DFT results

Calculations on Ge3Si2C3 (Fmm2) with DFT-LDA (remark: without LO-TO splitting) yield a highest-frequency Γ mode without LO–TO splitting of 739 1/cm.

With SevenNet-0 (machine-learned potential), we obtain for AgNa3I3Br (No. 221) a formation energy from the elements of -1.17 eV atom⁻¹.

With DFT (PBEsol), we obtain for In3HfY2 (No. 123) a wavenumber of the lowest-lying optical phonon at the Brillouin zone centre (negative if imaginary) of 62.61 1/cm, a phonon-limited in-plane resistivity ρab at room temperature of 24.12 μΩ·cm, a phonon-limited resistivity along the c axis at room temperature of 63.48 μΩ·cm, an EPC constant λ of 0.358 and an electron mean free path λ (300 K) of 5.939 nm.

With SevenNet-0 (machine-learned potential), we obtain for Co2Mn (No. 227) a cell volume per atom of 12.2 Å³ per atom.

With PET-MAD-S 1.6 (machine-learned potential), we obtain for MoW2NbB4 (No. 38) a cell volume per atom of 10.6 Å³ per atom.

With DFT (PBEsol), we obtain for NbNa2O3F (No. 107) a cell volume per atom of 13.3 Å³ per atom.

Calculations on Zn6MgTe7 (No. 160) with DFT (PBEsol) yield a calculated minimum direct band gap of 1.253 eV.

With DFT-LDA, we obtain for Ni2PtCoAl8 (No. 12) (remark: doubtful: the cell and its end members may not have kept one structure) a ΔE_mix vs. Cmmm Al4PtNi and Cmmm Al4CoNi of 23.66 meV per atom.

Calculations on Sn2Zn4Cd5Mg (No. 139) with r2SCAN+rVV10 yield a formation energy from the elements of 0.09 eV atom⁻¹.

Calculations on Al2In3P2Sb3 (No. 160) with SevenNet-0+D3(BJ) (machine-learned potential) yield a GH of 13.31 GPa, an E_Hill of 36.81 GPa, a C11 of 72.06 GPa, a C12 of 39.24 GPa, a C13 of 40.48 GPa and a C33 of 89.64 GPa.

With hybrid DFT (HSE06), we obtain for GaV2Ta (No. 123) an elastic-constant Debye temperature TD of 386.8 K.

With DFT (r2SCAN), we obtain for Cd5SSe2Te2 (No. 160) a wavenumber of the lowest-lying optical phonon at the Brillouin zone centre (negative if imaginary) of 15.01 1/cm.